Calculated properties

## AuCu2AsTe4 (I-42m)
PBEsol+D3 results
remark: doubtful: it includes the strain energy of another functional's geometry
ΔH_f: 0.07 eV atom⁻¹

## monoclinic Ti₃GeTe₈ (#3)
HSE06 results
ΔH_f: -0.47 eV atom⁻¹

## monoclinic Cu₁₀SnGe (#12)
r2SCAN results
ΔH_f: 0.04 eV atom⁻¹

## rhombohedral HgZnTe₂ (#160)
PBEsol results
ΔH_f: -0.25 eV atom⁻¹